First-principles data

When a Zn atom (neighbours O at 1.89, 1.94 and 2.08 Å; H at 1.66 Å; nearest metal Zn at 2.98 Å; 1.66 Å from the defect) at an O vacancy holding one H (charge -1; as H on metal; the missing O was bonded to 1 In and 3 Zn; nearest metals Zn at 1.7 Å, Zn at 1.9 Å, Zn at 2.6 Å, In at 3.1 Å and Ga at 3.3 Å) in amorphous InGaZnO4 (a-InGaZnO4) is calculated with DFT (r2SCAN) (remark: such values missed their lab check; a learned potential made the glass; metals trap two of the electrons, and in HSE06 such forms are almost never as stable as charge +1), the quadrupole coupling C_Q of ⁶⁷Zn is 22.8 MHz and the field-gradient asymmetry η is 0.50.